Calculated properties

a-HfO<sub>2</sub> with a surface OH coverage of 6.7 per nm², reaction O-H* + Hf(NEtMe)4 → O-Hf(NEtMe)3* + HNEtMe (Hf(NEtMe)4 = tetrakis(ethylmethylamido)hafnium), cell footprint 1.19 nm²; r2SCAN+rVV10 (remark: this method missed its lab check on barriers; crowded by its periodic images; includes a rearrangement of the surface; one patch of a glass that a learned potential made); activation barrier (from the adsorbed state): 0.04 eV
bare TiN(100), reaction SiMe2(nOct)(NMe2) → SiMe2(nOct)* + NMe2* (SiMe2(nOct)(NMe2) = (dimethylamino)dimethyl(octyl)silane), 1.78 nm² cell; r2SCAN+rVV10 (remark: this method missed its lab check on barriers); transition-state energy (relative to the separated reactants): -0.36 eV
methylated amorphous SiO2 (a model of SiOCH), with 2.8 Si-CH3 and 1.4 OH per nm², reaction O-H* + Ir(MeCp)(chd) → O-Ir(chd)* + MeCpH (Ir(MeCp)(chd) = (1,3-cyclohexadiene)(methylcyclopentadienyl)iridium), 1.45 nm² cell, gas at 10 Pa; transition-state theory on rev-vdW-DF2//r2SCAN+rVV10 (remark: this method missed its lab check on sticking probabilities; one patch of a glass that a learned potential made; the slab may have a lower form); Arrhenius activation energy of the reaction from the adsorbed state (250 °C): 1.33 eV; log10 of the rate constant of the reaction from the adsorbed state in s⁻¹ (250 °C): -0.1; log10 of the reverse rate constant in s⁻¹ (250 °C): 7.4; log10 of the reaction probability per collision (250 °C): -12.7
W(110), with half a layer of O in threefold hollows (2×1), reaction [C6H6N]* + MoO2Cl2 → Cl* + [C6H6N]MoO2Cl at a full inhibitor layer of aniline (bound by aniline → C6H6N* + ½ H2; 3.5 per nm²), 1.70 nm² cell; r2SCAN+rVV10 (remark: not checked against measurements); reaction energy (from the separated reactants to the adsorbed products): 0.00 eV; reaction energy (from the separated reactants to the separated products): 0.66 eV
clean copper (111) surface, trichloro(cyclopentadienyl)hafnium adsorbed on a full inhibitor layer of acetic acid (bound by AcOH → C2H3O2* + ½ H2; 6.7 per nm²), cell footprint 1.48 nm², gas pressure set to 10 Pa; transition-state theory on rev-vdW-DF2//r2SCAN+rVV10 (remark: not checked against measurements; with estimated vibrations); log10 of the equilibrium fractional coverage by the intact molecule, ignoring reactions (250 °C): -11.2
bare Ru(0001), reaction Ru(tmm)(CO)3 → Ru(tmm)(CO)2* + CO* (Ru(tmm)(CO)3 = tricarbonyl(trimethylenemethane)ruthenium) at a full inhibitor layer of benzenethiol (bound by PhSH → C6H5S* + ½ H2; 1.9 per nm²), 1.57 nm² cell; r2SCAN+rVV10 (remark: not checked against measurements; the inhibitors move aside, over an unknown barrier); reaction energy (from the separated reactants to the adsorbed products): -0.87 eV